First-principles data

Within DFT (PBE), LiNiCuAs in P4/nmm, No. 129 is found to have an average volume per atom of 12.4 Å3/atom.
LiScCuGa in F4̄3m, No. 216 was studied in HSE06 with spin-orbit coupling, where its Eg,dir − Eg (HSE06+SOC) equals 0.79 eV and its Eg(HSE06) − Eg(HSE06+SOC) equals 0.01 eV.
AcSeF in P4/nmm was studied in r²SCAN+rVV10, where its computed energy band gap equals 2.12 eV.
YNiIr in Imma, No. 74 was studied in DFT (r2SCAN), where its average volume per atom equals 16.4 Å3/atom.
CuCrTeSe in P3m1, No. 156 was studied in r²SCAN+rVV10, where its D_calc equals 6.91 g/cm^3, its energy above the convex hull of competing phases equals 134 meV atom⁻¹, its cohesive energy equals 3.62 eV/atom and its electronic density of states at the Fermi level N(EF) equals 0.18 per eV per atom.
Within r²SCAN+U, SrAcTi₂O₆ in Fm3̄m, No. 225 is found to have a net spin moment of 0.10 Bohr magnetons per atom.
Li₅Sn₂ in R3̄m, No. 166 was studied in DFT (PBE), where its net spin moment equals 0.00 Bohr magnetons per atom.
Within r²SCANh, RaTiO₃ in Pm3̄m, No. 221 is found to have an average volume per atom of 13.2 Å3/atom.
Er2Ir3Si5 in Ibam was studied in DFT (PBE), where its D_calc equals 10.55 g/cm^3, its energy above the convex hull of competing phases equals -43 meV atom⁻¹ and its electronic density of states at the Fermi level N(EF) equals 0.36 per eV per atom.
Within r²SCAN+rVV10, ZnSi₄P₄Br₂ in Pm, No. 6 is found to have a net spin moment of 0.00 Bohr magnetons per atom.
Within DFT (r2SCAN), KNiAu₃(CN)₆ in P312, No. 149 (remark: the magnetic order is undecided) is found to have a net spin moment of 0.12 Bohr magnetons per atom.
PtAuF₆ in Cmcm, No. 63 was studied in DFT (r2SCAN), where its ΔHf equals -1.29 eV/atom.
NaFe₂OsO₆ in R3, No. 146 was studied in r²SCAN+rVV10, where its average volume per atom equals 10.6 Å3/atom.
Within the RPA on formation and cohesion (on PBE's orbitals), SrSnN₂ in R3̄m, No. 166 is found to have a formation energy from exact exchange plus RPA correlation (EXX+RPA) of -0.38 eV/atom and a RPA cohesive energy of 3.94 eV/atom.
LiB3C in Pnma was studied in DFT (r2SCAN), where its average volume per atom equals 7.8 Å3/atom.
Within hybrid DFT (HSE06), CaPbBr₄ in C2/m, No. 12 is found to have a computed energy band gap of 3.96 eV.
TiNbOs2 in Fm-3m was studied in DFT (PBE), where its ΔHf equals -0.41 eV/atom.
ErAgTe2 in P3m1 was studied in DFT (r2SCAN), where its ΔHf equals -1.05 eV/atom.
thallium(III) oxychloride in Pmmn, No. 59 was studied in vdW-DF3-opt2, where its net spin moment equals 0.00 Bohr magnetons per atom.
NaV₂O₄ in P2/m, No. 10 was studied in DFT (r2SCAN) (remark: the magnetic order is undecided), where its largest site-resolved magnetic moment equals 1.19 μB, its volume magnetization μ0M equals 0.43 T, its spin polarization ratio at the Fermi energy (absolute value) equals 100 % and its energy by which FM order is favored over the best competing order equals 0.0 meV per magnetic atom.
Within DFT (r2SCAN), CoCrO4 in I41md is found to have a ΔHf of -1.65 eV/atom.
Li₂CuF₄ in C2/m, No. 12 was studied in DFT (r2SCAN), where its net spin moment equals 0.00 Bohr magnetons per atom.
ReNF in Pmn2₁, No. 31 (spin-restricted) was studied in DFT (r2SCAN), where its modulus of rigidity equals 104 GPa and its E-modulus equals 267 GPa.
Within DFT (r2SCAN), CuCr₂VO₆ in R3, No. 146 is found to have a largest site-resolved magnetic moment of 2.42 μB, a volume magnetization μ0M of 0.72 T and an energy by which FM order is favored over the best competing order of 15.5 meV per magnetic atom.